Calculated properties

formula	symmetry	system	expt.	theory	remark	result
tetragonal CdPb3O4 (cadmium lead oxide)	P4mm, no. 99	two-dimensional crystal, N = 2 layers	-	rev-vdW-DF2	-	hole mass (harmonic mean over directions) 0.658 m_e
triclinic Co-Rh-Ag-Cu compound Co3RhAg2Cu2	P1, no. 1	-	-	DFT-LDA	-	net moment 0.66 μB/atom
monoclinic NaNbCl6 (sodium niobium chloride)	P21/c, no. 14	two-dimensional crystal, 1L	-	r2SCAN+D3(BJ)	-	ionization energy 8.00 eV
1T-HfSe2	P-3m1, no. 164	-	band gap = 1.1 eV	HSE06@PBE	-	computed band gap 1.03 eV
orthorhombic TiTaGe2 (titanium tantalum germanide)	Amm2, no. 38	(010) surface, film thickness 4.5 Å	-	DFT (PBEsol)	-	surface energy 1.82 J/m2
trigonal ordered GaTe0.5Se0.5	P3m1, no. 156	-	-	PET-OMat-S+D3(BJ) (machine-learned potential)	-	elastic constant C44 10.21 GPa; Poisson's ratio (Hill average) 0.241
(11-20) rhombohedral ordered In0.25Ga0.5Al0.25As surface	R3m, no. 160	film thickness 4.1 Å	-	AM05	-	computed band gap 1.83 eV
trigonal ordered W0.5Mo0.5SeTe	P3m1, no. 156	point defect Bi_{Te} (next to 3 W), substitution level 1/8	-	rev-vdW-DF2	-	lattice constant a 3.415 Å; lattice constant c 13.60 Å; mean distance from the doped site to its 3 nearest neighbours 2.884 Å; change in volume per atom -0.064 %
hexagonal ZrWC2 (zirconium tungsten carbide)	P-6m2, no. 187	(11-20) surface, film thickness 6.1 Å	-	DFT (PBEsol)	-	work function 3.51 eV
Sn2S3Te	P3m1	Bi substituting for Te, 1 in 4	-	optB88-vdW	doubtful: it includes the strain energy of another functional's geometry	substitution energy -0.16 eV
Al3NPAs	P3m1	-	-	DFT (PBEsol)	-	lowest optical phonon at the zone centre (negative if imaginary) 74.35 cm⁻¹
monoclinic Lu3YO6 (lutetium yttrium oxide)	Pm, no. 6	-	-	SevenNet-l3i5+D3(BJ) (machine-learned potential)	-	volume 12.7 Å³/atom